Simulation summary

Q: What does r2SCAN give for Ru2SrO6 (0001) [P-31m]?
A: The surface formation energy is 0.87 J/m^2.

Q: What does r2SCAN give for PtMn3Ti4 (001) [Pmmm]?
A: The surface formation energy is 1.84 J/m^2.

Q: What does r2SCAN+rVV10 give for the (100) surface of ErAgTe2 [P-421m]?
A: The surface formation energy is 0.63 J/m^2.

Task: estimate the r2SCAN+rVV10 result for InZnAgTe3 (107) [I-42d] (remark: perhaps lowered by a distortion).
Answer: surface formation energy 0.46 J/m^2

Q: What does r2SCAN give for Cu4Hf3Si4 (011) [Immm]?
A: The surface formation energy is 1.76 J/m^2.

Q: What does r2SCAN give for the (20-3) surface of Hf3C2O [C2/m]?
A: The surface formation energy is 1.99 J/m^2.

Task: estimate the r2SCAN result for the (10-11) surface of ThHf2Co9 [R-3m].
Answer: surface formation energy 2.23 J/m^2

Task: estimate the r2SCAN result for the (010) surface of Mg2ZnS3 [Cc].
Answer: surface formation energy 0.60 J/m^2